Simulation summary

cubic (SF3)(BF4) (P23, No. 195), element: S by BSE on r2SCAN → BSE core-exciton binding energy of the first S K-edge peak 8.1 eV, S K-edge linear dichroism 0.00 Mb